First-principles data

Q: What does r2SCAN+rVV10 give for a (001)-oriented tetragonal strontium yttrium oxide SrY2O2 surface [I4/mmm]?
A: The specific surface energy is 0.69 J/m2.

Task: estimate the r²SCAN result for the (010) surface of monoclinic Co4Al13 [C2/m] (no spin).
Answer: specific surface energy 1.39 J/m2

Q: What does r²SCAN give for a (010)-oriented triclinic tin iridium tungsten oxide Sn8IrW7O32 surface [P1]?
A: The specific surface energy is 0.43 J/m2.

Task: estimate the r2SCAN+rVV10 result for a (110)-oriented brownmillerite-type Sr2In2O5 surface.
Answer: specific surface energy 1.43 J/m2

Task: estimate the r²SCAN result for a (102)-oriented tetragonal Fe-Co compound Fe11Co5 surface [P4/mmm].
Answer: specific surface energy 2.82 J/m2

Q: What does r²SCAN give for a (001)-oriented monoclinic Ag2HgSnSeS3 surface [Cm]?
A: The specific surface energy is 0.26 J/m2.

Q: What does r²SCAN give for a (01-18)-oriented rhombohedral scandium nitride Sc3N2 surface [R-3m]?
A: The specific surface energy is 1.36 J/m2.

Task: estimate the r²SCAN result for a (011)-oriented orthorhombic barium indium gallium oxide Ba2InGaO5 surface [Imma].
Answer: specific surface energy 1.14 J/m2

Task: estimate the r²SCAN result for a (110)-oriented monoclinic magnesium platinum germanide Mg2PtGe2 surface [C2/m].
Answer: specific surface energy 0.93 J/m2

Q: What does r²SCAN give for a (110)-oriented tetragonal Na-Au-Cd compound NaAu4Cd2 surface [I4/mmm]?
A: The specific surface energy is 0.72 J/m2.

Q: What does r²SCAN give for a (10-1)-oriented monoclinic bismuth gold oxide Bi3AuO6 surface [P2/m]?
A: The specific surface energy is 0.36 J/m2.

Task: estimate the r²SCAN result for a (20-1)-oriented monoclinic yttrium bismuth sulfide Y3BiS6 surface [P21/m].
Answer: specific surface energy 0.51 J/m2

Q: What does r²SCAN give for the (10-17) surface of ZrNb2Fe9 [R-3m]?
A: The specific surface energy is 2.48 J/m2.

Task: estimate the r²SCAN result for the (10-1) surface of Sc16MgCo24Ir7 [C2/m].
Answer: specific surface energy 1.99 J/m2

Q: What does r2SCAN+rVV10 give for a (11-1)-oriented monoclinic indium gallium telluride InGaTe3 surface [Cc] (remark: perhaps lowered by a distortion)?
A: The specific surface energy is 0.49 J/m2.

Task: estimate the r2SCAN+rVV10 result for a (111)-oriented fluorite-type AuIn2 surface.
Answer: specific surface energy 0.85 J/m2

Task: estimate the r2SCAN+U+rVV10 result for a (10-10)-oriented hexagonal rubidium molybdenum chloride Rb3Mo2Cl9 surface [P63/mmc].
Answer: specific surface energy 0.17 J/m2

Task: estimate the r²SCAN result for the (211) surface of ZnScGaO4 [Imma].
Answer: specific surface energy 1.41 J/m2

Q: What does r2SCAN+rVV10 give for a (10-11)-oriented hexagonal Pd-Bi compound PdBi surface [P63/mmc]?
A: The specific surface energy is 0.99 J/m2.

Task: estimate the r²SCAN result for the (110) surface of Ca4Hg3Sb [Im-3m].
Answer: specific surface energy 0.61 J/m2

Q: What does r²SCAN give for the (0001) surface of Hf2Rh3In2 [R-3m]?
A: The specific surface energy is 0.87 J/m2.

Task: estimate the r²SCAN result for a (111)-oriented tetragonal niobium chromium silicide Nb4CrSi3 surface [I4/mcm].
Answer: specific surface energy 2.39 J/m2

Q: What does r²SCAN give for a (311)-oriented tetragonal Mg2Rh5SiB2 surface [P4/mbm]?
A: The specific surface energy is 2.13 J/m2.

Task: estimate the r2SCAN+rVV10 result for a (001)-oriented monoclinic silver indium iodide Ag3InI6 surface [P21].
Answer: specific surface energy 0.12 J/m2

Task: estimate the r²SCAN result for a (001)-oriented tetragonal Zr-Ta-Al compound ZrTa2Al4 surface [I4/mmm].
Answer: specific surface energy 2.30 J/m2

Task: estimate the GGA-PBEsol result for a (20-21)-oriented Hf2InC MAX phase surface [P63/mmc].
Answer: specific surface energy 2.12 J/m2

Task: estimate the r²SCAN result for a (203)-oriented tetragonal Ti-Mn-Ru compound Ti4MnRu3 surface [P4/mmm].
Answer: specific surface energy 2.79 J/m2

Q: What does r²SCAN give for a (121)-oriented orthorhombic tantalum gallium carbide Ta4Ga2C surface [Pbam]?
A: The specific surface energy is 2.53 J/m2.

Task: estimate the r2SCAN+U result for a (0001)-oriented hexagonal lithium tantalum oxide LiTaO2 surface [P63/mmc] (remark: may be polar).
Answer: specific surface energy 2.17 J/m2

Task: estimate the GGA-PBEsol result for a (0001)-oriented hexagonal zirconium gallium nitride Zr4GaN2 surface [P63/mmc].
Answer: specific surface energy 1.97 J/m2

Task: estimate the r²SCAN result for the (1-10) surface of LaNbO3(TeO3) [P-1].
Answer: specific surface energy 0.71 J/m2

Task: estimate the r²SCAN result for a (101)-oriented orthorhombic lanthanum gold germanide La2Au3Ge surface [Fmmm].
Answer: specific surface energy 1.05 J/m2